{"formula": "Na2AgAsCl6", "sg": "R3", "xc": "r²SCAN+rVV10", "largest squared coupling factor of the longitudinal thickness mode [%]": 0.6, "piezoelectric charge coefficient d_33 along the direction of its maximum [pC/N]": 11.0, "maximum longitudinal piezoelectric stress coefficient [C m⁻²]": 0.18, "maximum longitudinal piezoelectric voltage coefficient [mV m/N]": 87.0, "d_h [pC/N]": 4.2, "highest piezoelectric charge constant in shear [pC/N]": 23.3}
{"formula": "ClLi3Mo3Na4O12", "sg": "P-43n, No. 218", "xc": "r2SCAN meta-GGA", "largest squared coupling factor of the longitudinal thickness mode [%]": 0.1, "piezoelectric charge coefficient d_33 along the direction of its maximum [pC/N]": 1.4, "maximum longitudinal piezoelectric stress coefficient [C m⁻²]": 0.04, "largest thin-film transverse piezoelectric coefficient e31,f [C m⁻²]": 0.04, "maximum longitudinal piezoelectric voltage coefficient [mV m/N]": 35.9, "(e31,f²/ε)_max [GPa]": 0.0}
{"formula": "LiBH4", "sg": "P212121", "xc": "r2SCAN meta-GGA", "largest squared coupling factor of the longitudinal thickness mode [%]": 0.0, "maximum longitudinal piezoelectric stress coefficient [C m⁻²]": 0.02, "largest thin-film transverse piezoelectric coefficient e31,f [C m⁻²]": 0.05, "(e31,f²/ε)_max [GPa]": 0.0, "d_h [pC/N]": 0.0, "maximum thickness-shear electromechanical coupling coefficient k² [%]": 0.1}
{"formula": "magnesium zirconate (MgZrO3)", "sg": "R3c, No. 161", "xc": "r2SCAN meta-GGA", "largest squared coupling factor of the longitudinal thickness mode [%]": 0.8, "piezoelectric charge coefficient d_33 along the direction of its maximum [pC/N]": 4.1, "maximum longitudinal piezoelectric stress coefficient [C m⁻²]": 0.55, "largest thin-film transverse piezoelectric coefficient e31,f [C m⁻²]": 1.01, "maximum longitudinal piezoelectric voltage coefficient [mV m/N]": 24.4, "(e31,f²/ε)_max [GPa]": 6.2}
{"formula": "boron oxide-II", "xc": "r2SCAN meta-GGA", "largest squared coupling factor of the longitudinal thickness mode [%]": 2.5, "piezoelectric charge coefficient d_33 along the direction of its maximum [pC/N]": 2.1, "maximum longitudinal piezoelectric stress coefficient [C m⁻²]": 0.75, "largest thin-film transverse piezoelectric coefficient e31,f [C m⁻²]": 0.90, "maximum longitudinal piezoelectric voltage coefficient [mV m/N]": 36.1, "(e31,f²/ε)_max [GPa]": 14.3}
{"formula": "Ce3GeO8", "sg": "I-42m", "xc": "r2SCAN meta-GGA", "largest squared coupling factor of the longitudinal thickness mode [%]": 2.1, "piezoelectric charge coefficient d_33 along the direction of its maximum [pC/N]": 13.7, "maximum longitudinal piezoelectric stress coefficient [C m⁻²]": 1.18, "largest thin-film transverse piezoelectric coefficient e31,f [C m⁻²]": 1.65, "maximum longitudinal piezoelectric voltage coefficient [mV m/N]": 46.3, "(e31,f²/ε)_max [GPa]": 9.8}
{"formula": "Sr3Ga2Ge4O14", "sg": "P321", "xc": "r2SCAN meta-GGA", "largest squared coupling factor of the longitudinal thickness mode [%]": 0.9, "piezoelectric charge coefficient d_33 along the direction of its maximum [pC/N]": 4.3, "maximum longitudinal piezoelectric stress coefficient [C m⁻²]": 0.40, "largest thin-film transverse piezoelectric coefficient e31,f [C m⁻²]": 0.59, "maximum longitudinal piezoelectric voltage coefficient [mV m/N]": 43.6, "(e31,f²/ε)_max [GPa]": 3.6}
{"formula": "rhombohedral BiAlO3", "sg": "R3c", "xc": "r2SCAN meta-GGA", "largest squared coupling factor of the longitudinal thickness mode [%]": 35.6, "piezoelectric charge coefficient d_33 along the direction of its maximum [pC/N]": 70.1, "maximum longitudinal piezoelectric stress coefficient [C m⁻²]": 5.97, "largest thin-film transverse piezoelectric coefficient e31,f [C m⁻²]": 6.40, "maximum longitudinal piezoelectric voltage coefficient [mV m/N]": 84.9, "(e31,f²/ε)_max [GPa]": 45.1}